Calculated properties

Within r2SCAN, an O atom (bonded to 3 Ga; to 1 In and 3 Ga without the defect; 2.95 Å from the defect) at an O vacancy with one H 4.1 Å away (charge +1; as H on metal; the missing O was bonded to 3 Ga; the metals nearest to the vacant site are Ga at 2.2 Å, Ga at 2.6 Å, Ga at 2.9 Å, Ga at 3.1 Å and Ga at 3.1 Å) in a-InGaO (In:Ga = 1:5) (remark: not checked against measurements; a learned potential made the glass; without the cell's charged background, about 0.2 eV higher per unit of positive charge; with the core hole its sign may differ) is found to have an O 1s binding energy shift without final-state effects, relative to the O average in the defect-free film of -0.08 eV and an initial-state O 1s core-level binding energy shift relative to the same atom in the defect-free structure of -0.49 eV.

Within rev-vdW-DF2, an ordered monolayer of the silanetriol C8H20O3Si (O-H* + R-Si(OH)3 → O-Si(OH)2R* + H2O, R = octyl) on hydroxyl-terminated monoclinic HfO$_2$($\bar{1}$11) (2.3 terminal + 2.3 bridging OH per nm²) (remark: this kind of calculation missed its lab check; the silanes aren't cross-linked; at one density or more, protons moved, so the layer isn't quite the equation's product; at one density or more, includes a rearrangement of the surface) is found to have a surface coverage giving the lowest energy per molecule, out of 2.29 and 4.58 of 2.29 molecules/nm².

Within HSEsol, a Sn dopant on a Si site adjacent to a Mg dopant on a Si site in α-quartz silicon dioxide (lowest formation energy configuration for each q) (remark: not checked against measurements) is found to have a lowest eigenvalue of the elastic dipole tensor in charge state -2, with the Fermi level at the VBM (positive for lattice expansion) of -0.7 eV, a middle eigenvalue of the elastic dipole tensor, charge state -2, E$_F$ at the valence band maximum (positive for lattice expansion) of 4.8 eV and a maximum eigenvalue of the elastic dipole tensor P$_{ij}$ for q = -2 and E$_F$ = E$_{VBM}$ (positive = expansive) of 10.4 eV.

Within r2SCAN on HSE06 geometries, an Al dopant on an In site adjacent to an Al dopant on an In site in c-indium sesquioxide (charge +1, spin 1/2, on the In site with 6 O at a mean 2.18 Å and the In site with 6 O at a mean 2.19 Å, about C1 symmetry, nucleus: Al with 6 O at 1.88 to 2.13 Å, part of the defect, 1.88 Å from the atom with the most spin) (remark: the isotropic part lacks core polarization) is found to have a ²⁷Al Fermi contact coupling A$_{iso}$ of -24.1 MHz and an axial part b of the aluminum-27 hyperfine interaction (A∥ = A$_{iso}$ + 2b) of 0.79 MHz.

The reaction H2(g) + CH3* → H* + CH4(g) (exchange with a surface group; the molecule's H atom bonds to the surface group's C atom, and the rest of the molecule stays on the surface) at a surface Ga atom on otherwise uncovered (110) surface of GaSb (H on an adjacent Sb, 1.58 nm² surface cell) was studied in HSE06-D3(BJ)//r2SCAN+rVV10 (remark: not checked against measurements), where its binding energy before reaction (negative if bound) equals -0.11 eV, its energy of reaction between isolated reactants and isolated products equals -0.04 eV, its overall reaction energy at the best site found, separated reactants to separated products equals -0.32 eV, its ΔE$_{rxn}$ from the separated reactants to the adsorbed products, prior to desorption equals -0.29 eV and its E$_{des}$ (product) equals 0.25 eV.

Within r2SCAN+rVV10, the etch step F2(g) → F (on a further Si) + F (on its neighbour Si), with the surface's Si-Si and Si-Si parted, and Si-Si formed (the first reaction of F2 near the Si-Si back bond of (*Si)2(*SiH)SiH) on Si(100)-(2×1):H with one H on each dimer atom (1.18 nm² supercell) is found to have a ZPE correction to the reaction energy (separated reactants → product) of 0.04 eV.

A Zn atom (bonded to 5 O; 3.68 Å from the defect) at an O vacancy with one H 2.9 Å away (charge -1; as H on metal; the missing O was bonded to 1 In and 3 Zn; the metals nearest to the vacant site are Zn at 1.5 Å, Zn at 1.6 Å, Zn at 1.9 Å, In at 2.7 Å and In at 2.9 Å) in a-InZnO (In:Zn = 1:2) was studied in r2SCAN (remark: not checked against measurements; a learned potential made the glass; metals trap two of the electrons, and in HSE06 such forms are almost never as stable as charge +1; without the cell's charged background, about 0.2 eV higher per unit of positive charge; with the core hole its sign may differ), where its Zn 1s binding energy shift without final-state effects, relative to the Zn average in the defect-free film equals -0.16 eV and its initial-state Zn 1s core-level binding energy shift relative to the same atom in the defect-free structure equals 0.15 eV.

Within HSE06 (partly with r2SCAN force constants) + T-matrix and Boltzmann transport, interstitial As in zinc-blende GaP (F-43m) (charge -1, no free-carrier scattering, 1e20 defects/cm³) (remark: the same calculation in r2SCAN missed its lab check on dopants that give free carriers; the defect's scattering is probably a little low; from a small supercell, whose images affect the defect strongly) is found to have a lattice thermal conductivity (LTC) at T = 200 K of 34.0 W/(m K), a lattice thermal conductivity (LTC) at T = 400 K of 20.4 W/(m K) and a lattice thermal conductivity (LTC) at T = 600 K of 15.2 W/(m K).

Within rev-vdW-DF2, the reaction 8 Ti(CH3)Cl3(g) + SiCl4(g) + 4 H2(g) → TiSi(s) + 7 TiCl4(g) + 8 CH4(g) (remark: this method missed its lab check, putting depositions too far uphill) is found to have a reaction energy without zero-point or thermal corrections of -8.75 eV, a reaction Gibbs energy at 200 °C with all gaseous species at partial pressures of 1 bar of -8.27 eV, a reaction Gibbs energy at 300 °C with all gaseous species at partial pressures of 1 bar of -8.32 eV and a reaction Gibbs energy at 400 °C with all gaseous species at partial pressures of 1 bar of -8.35 eV.

Within r2SCAN, a Ga atom (bonded to 4 O; 3.41 Å from the defect) at an O vacancy holding one H (charge +1; as H on metal; the missing O was bonded to 1 In and 2 Ga; nearest metals Ga at 1.8 Å, In at 1.9 Å, Ga at 2.8 Å, Ga at 3.3 Å and Ga at 3.4 Å) in amorphous In-Ga-Zn oxide (In:Ga:Zn = 2:3:1) (remark: such values missed their lab check; a learned potential made the glass) is found to have a nuclear quadrupole coupling constant C_Q of ⁷¹Ga of 21.5 MHz and an asymmetry η$_Q$ of the quadrupole coupling tensor of 0.54.

Within HSE06-D3(BJ)//r2SCAN+rVV10, the reaction O-H* + O-Ta(NMe2)4* → (O)2Ta(NMe2)3* + HNMe2 (later ligand exchange; following O-H* + Ta(NMe2)5 → O-Ta(NMe2)4* + HNMe2; the grafted Ta is bonded to two O of the surface) on hydroxylated monoclinic ZrO2(001), with 7.5 bridging OH per nm² (1.07 nm² cell) (remark: r2SCAN+rVV10 missed its lab check on barriers) is found to have an activation energy of 0.07 eV and a reverse activation energy relative to the adsorbed products of 0.52 eV.

Within HSE06, an O atom (bonded to 2 Si at 1.62 Å with an angle of 147°; 3.4 Å from the defect's centre; 2.5 Å into the amorphous SiO2 from the Si0.75Ge0.25/SiO2 interface at the channel's upper face) at a Si dangling bond (backed by one Ge, one O and one Si) with added CH3 (charge 0; 0.2 Å into the amorphous SiO2 from the Si0.75Ge0.25/SiO2 interface at the channel's upper face) in a stack of HfO$_2$/SiO$_2$ dielectric stack on the (001) surface of Si$_{0.75}$Ge$_{0.25}$ constrained in plane to the Si lattice constant (remark: one small model of the interface; the alloy is an ordered stand-in) is found to have an oxygen partial atomic charge (IAO scheme, ground state) of -0.92 e.

The W interstitial in GaAlSb$_2$ (P$\bar{4}$m2) (atomically ordered alloy) was studied in DD-RSH-CAM (remark: a lower state may be missing; a charge may not be stable; this method missed its lab check), where its most positive thermodynamically stable charge state equals 2 e.

Within r2SCAN on r2SCAN+rVV10 geometries, a surface Cu atom (bonded to 8 Cu, and to O of the adsorbate; 0.1 Å above the adsorbate-free surface's top heavy atom) beside intact adsorbed N2O on Cu(100) (clean surface) (adsorption density 0.99 nm⁻²) (remark: at best metastable, as a reacted form is lower) is found to have a net Bader charge of the copper atom in the ground state of 0.24 e and a QTAIM charge of Cu in the presence of the core hole, including the hole's charge of 0.72 e.

a single iron atom on the (0001) face of rhenium was studied in RPBE (remark: the same calculation in r2SCAN+rVV10 missed its lab check on metal adatoms), where its adsorption energy relative to the free atom (negative = bound) equals -3.661 eV.

Within r2SCAN+rVV10, a wurtzite-type Al$_{0.86}$B$_{0.14}$N(0001) capacitor with Nb-terminated NbN(111) electrodes at zero bias (single-domain film of 8 cation layers, zigzag-chain ordering of the minority cation, NaCl-type NbN coherently strained to the film) (remark: this method missed its lab check; an electrode reconstructed; an interface reacted; includes any change in the interface's bonding) is found to have a change in electron barrier height on polarisation reversal (pointing away from the electrode minus towards it) of -0.44 eV and an eff. screening length of -0.014 Å.